DFT results

HSE03 gives LiBaAs (P4/nmm) a calculated minimum direct band gap of 0.674 eV.
MN15-L gives Mg3ZnSe2Te2 (Amm2) a calculated minimum direct band gap of 2.017 eV.
DFT-PBEsol predicts that CsRbTeF6 (P3) (-1% biaxial strain parallel to (0001)) has a calculated minimum direct band gap of 4.479 eV.
mTASK gives titanium(IV) nitride (Ti3N4) (R-3m) a calculated minimum direct band gap of 0.242 eV.
optB88-vdW gives NaBaSeF (P4/nmm) a calculated minimum direct band gap of 2.793 eV.
DFT-HSE06 gives K2CdSiTe4 (I-42m) a calculated minimum direct band gap of 1.932 eV.
GW (G0W0 from r2SCAN) predicts that ordered Si0.4375Ge0.5625 (P3m1) has a calculated minimum direct band gap of 1.031 eV.
HISS+SOC predicts that BeCd2Te3 (P3m1) (with the lattice vectors of BeZn2Te3) has a calculated minimum direct band gap of 2.557 eV.
optB88-vdW gives Y2Ag2Se3S (Cm) (P = 2 GPa) a calculated minimum direct band gap of 1.701 eV.
DD-r2SCANH predicts that methane (CH4) (C2/c) (P = 8 GPa) has a calculated minimum direct band gap of 12.37 eV.
r2SCAN+D3(BJ) gives LuSb2O4Cl (P4/mmm) (+2.4% biaxial strain in the (100) plane) a calculated minimum direct band gap of 1.939 eV.
r2SCAN0 gives zinc sulfide (ZnS) (R3m) (with the lattice vectors of ZnSe) a calculated minimum direct band gap of 3.700 eV. When unstrained ZnS (sphalerite, F-43m) is measured, the band gap is 3.6 eV.